Calculated properties

With r2SCAN, we obtain for the Hᵢ–Si_La center in A-type lanthanum oxide (q = 0) a QTAIM charge of a single O atom 3.5 Å away from the defect centre of -1.43 e, a mean Bader charge per atom for 2 O atoms lying 3.6 Å from the defect center of -1.40 e, a mean Bader charge per atom for 2 O atoms lying 4.2 Å from the defect center of -1.36 e, a QTAIM charge of a single La atom 4.8 Å away from the defect centre of 2.08 e, a QTAIM charge of a single O atom 4.9 Å away from the defect centre of -1.36 e and a QTAIM charge of a single O atom 5.5 Å away from the defect centre of -1.40 e.